Calculated properties

When Ga4N3As [P3m1, no. 156] (uniaxial [1-100] strain of +1.5%) is calculated with PBEsol, the frequency of the lowest Γ-point optical mode (negative values denote imaginary frequencies) is 50.59 cm-1. When TaSi (tantalum silicide) [Cmcm, no. 63] is calculated with HSE06, the frequency of the lowest Γ-point optical mode (negative values denote imaginary frequencies) is 146.2 cm-1. When Rb2SiH6 [Fm-3m] is calculated with r²SCAN, the frequency of the lowest Γ-point optical mode (negative values denote imaginary frequencies) is 87.69 cm-1. When Rb3NaAuICl2 [Pm, no. 6] is calculated with r²SCAN+D3(BJ)-ATM, the frequency of the lowest Γ-point optical mode (negative values denote imaginary frequencies) is 28.33 cm-1, the one-third of the trace of the high-frequency dielectric tensor is 2.859 and the n∞ (orientational average) is 1.691. We ran PBEsol on intermetallic WRu2Pt [P4/mmm, no. 123] and found that its frequency of the lowest Γ-point optical mode (negative values denote imaginary frequencies) is 50.40 cm-1, its ρab (phonon-limited, 300 K) is 9.901 micro-ohm cm, its ρc (phonon-limited, 300 K) is 11.52 micro-ohm cm, its electron-phonon coupling strength λ is 0.296 and its electronic mean free path at T = 300 K is 12.36 nm. When CaAuGe (calcium gold germanide) [P-6m2, no. 187] (constrained to the BaAuGe lattice) is calculated with PBEsol, the frequency of the lowest Γ-point optical mode (negative values denote imaginary frequencies) is 37.99 cm-1. We ran PET-OMAD-S (machine-learned potential) on intermetallic Au2AgZn [Cmmm, no. 65] and found that its frequency of the lowest Γ-point optical mode (negative values denote imaginary frequencies) is 28.86 cm-1. When intermetallic Hf4Au4InGa3 [P-43m, no. 215] (at 1 GPa) is calculated with HSE06, the frequency of the lowest Γ-point optical mode (negative values denote imaginary frequencies) is 85.66 cm-1. When L12 Pt3In [Pm-3m] (-0.8% biaxial strain in the (111) plane) is calculated with HSE06, the frequency of the lowest Γ-point optical mode (negative values denote imaginary frequencies) is 105.2 cm-1. We ran r²SCAN on Fe5In [P-3m1] and found that its frequency of the lowest Γ-point optical mode (negative values denote imaginary frequencies) is 135.8 cm-1. When Si [P2_1/m, no. 11] is calculated with PBEsol, the frequency of the lowest Γ-point optical mode (negative values denote imaginary frequencies) is 62.96 cm-1. When SiGeO4 [Pnc2, no. 30] is calculated with r²SCAN+D3(BJ)-ATM, the frequency of the lowest Γ-point optical mode (negative values denote imaginary frequencies) is 243.9 cm-1, the one-third of the trace of the high-frequency dielectric tensor is 3.669 and the n∞ (orientational average) is 1.915.